DFT results

formula & space group & system & theory & remark & E$_{vac}$ − E$_{F}$ [eV] \\
\hline
Ba2HoNbO6 & Fm-3m & (110) surface, 8.9 Å film & PBEsol & - & 4.1 \\
HfMnIr$_{2}$ & Fm-3m, No. 225 & (110)-oriented surface, thickness t = 6.7 Å & PBEsol+SOC & - & 4.6 \\
NbCuAl & I4mm, No. 107 & (110)-oriented surface, thickness t = 16.2 Å & r2SCAN+SOC & - & 4.2 \\
Ta$_{5}$Pd & P4/mmm, No. 123 & (110)-oriented surface, thickness t = 9.3 Å & r2SCAN & - & 4.6 \\
Mn2FeAl3 & P4/mmm & (110) surface, 6.0 Å film & vdW-DF & - & 4.5 \\
HfZrAg$_{2}$ & P4mm, No. 99 & (110)-oriented surface, thickness t = 12.1 Å & r2SCAN+SOC & - & 4.2 \\
BaRh$_{2}$In & R-3m, No. 166 & (10-10)-oriented surface, thickness t = 8.0 Å & MS-PBEl & - & 3.2 \\
RuRh & - & (10-11)-oriented slab, ~9 Å thick ({20-21} of the parent hexagonal lattice), outermost Rh replaced by Pt & PBEsol & - & 5.1 \\
Ca2MgRh3 & P63/mmc & (10-10) surface, 9.5 Å film & r2SCAN+rVV10 & - & 3.0 \\
IrRh$_{2}$In$_{3}$ & Cmmm, No. 65 & (010)-oriented surface, thickness t = 6.6 Å & HSE06 & - & 4.5 \\
Mn$_{2}$CoO$_{6}$ & C2/m, No. 12 & two-dimensional crystal, layer count 2 & rVV10 & not the ground state & 7.9 \\
Cu$_{2}$HfP$_{2}$ & P-3m1, No. 164 & (10-11)-oriented surface, thickness t = 8.6 Å & PBEsol & - & 5.3 \\
Sn$_{2}$Te$_{5}$ & C2/m, No. 12 & (010)-oriented surface, thickness t = 6.4 Å & BEEF-vdW & - & 4.5 \\
YNi$_{2}$Al$_{2}$ & I4/mmm, No. 139 & (100)-oriented surface, thickness t = 3.9 Å & LDA & - & 4.2 \\
Hf$_{4}$CuZn & P4/mcc, No. 124 & (101)-oriented surface, thickness t = 3.9 Å & BEEF-vdW & - & 4.0 \\
TiWN & I41md & (110) surface, 8.9 Å film & r2SCAN & - & 3.6 \\
TaNb$_{4}$ & I4/m, No. 87 & (001)-oriented surface, thickness t = 6.5 Å & PBEsol & - & 3.7 \\
TiS$_{2}$ (titanium(IV) sulfide) & - & Nb$_{Ti}$ in a sheet, 1 in every 12 substituted & HSE06 & - & 5.5 \\
NbRh$_{5}$In$_{4}$ & P4/mmm, No. 123 & (110)-oriented surface, thickness t = 8.6 Å & WC & - & 4.4 \\
V5Mo & C2/m & (100) surface, 11.0 Å film & r2SCAN+rVV10 & - & 4.0 \\
Ta3W & - & (110) film, about 9 Å thick, with Re for the outermost W & r2SCAN & - & 4.7 \\
Sc6RuP2 & P-62m & (10-10) surface, 18.5 Å film & r2SCAN & - & 2.9 \\
CaCu2Al & R-3m & (11-20) surface, 12.6 Å film & r2SCAN & - & 4.1 \\
Fe$_{2}$CoPtNi$_{2}$ & P4mm, No. 99 & (110)-oriented surface, thickness t = 7.3 Å & HSE06 & - & 4.4 \\
LaZnAsN & R3m, No. 160 & (11-20)-oriented surface, thickness t = 5.9 Å & HSE06 & - & 4.0 \\
Ta3W2Mo2 & P-1 & (010) surface, 11.9 Å film & rev-vdW-DF2 & - & 4.4 \\
Sc4Au3In & R-3m & (11-20) surface, 9.6 Å film & SOGGA & - & 3.7 \\
Pd$_{8}$AuSn$_{2}$ & Immm, No. 71 & (010)-oriented surface, thickness t = 10.8 Å & r2SCAN+rVV10 & - & 4.9 \\
Ag$_{2}$V$_{3}$S$_{6}$Te & P-62m, No. 189 & (10-10)-oriented surface, thickness t = 14.1 Å & PBEsol & - & 4.6 \\
CoAl$_{3}$ & P4$_{2}$/mnm, No. 136 & (100)-oriented surface, thickness t = 15.5 Å & HSE06 & - & 4.4 \\
Ni$_{3}$Sn$_{2}$Sb$_{2}$ & Cm, No. 8 & (010)-oriented surface, thickness t = 8.1 Å & GAM & - & 4.3 \\
Zr$_{3}$N$_{2}$ & R3m, No. 160 & (11-20)-oriented surface, thickness t = 8.0 Å & r2SCAN+SOC & - & 3.3 \\